the aqueous cleavage of the Ta-O bond of TaO(OH)2-OTaO(OH)2 (a cluster model of Ta2O5) by HF2⁻, no further explicit waters, etchant at 1 mol/L, a path on which the metal first binds the new group
functional: ωB97M-V/C-PCM//B3LYP-D4
remark: this method missed its lab check; no saddle was found, so a constrained structure stands in for it; includes the metal's uptake of water; the metal may hold too few waters; with so few waters the separated reactants lie too high, so the etchant seems too reactive; forms with a further bridge, which can be much lower, were left out
G(TS3, Ta-O breaking) − ΣG(isolated reactants) at 25 °C: -76.2 kJ/mol

the aqueous cleavage of the Si-Si bond of Si(SiH3)3-SiH3 (a cluster model of silicon) by water (helped by NH3), 3 further explicit waters, etchant at 1 mol/L, associative path
functional: ωB97M-V/C-PCM//B3LYP-D4
remark: this method missed its lab check; in ωB97M-V/SMD it lies below a neighboring minimum, so is no barrier from that side
Gibbs free energy of TS3 (H transfer) relative to the separated reactants at 25 °C: 95.6 kJ/mol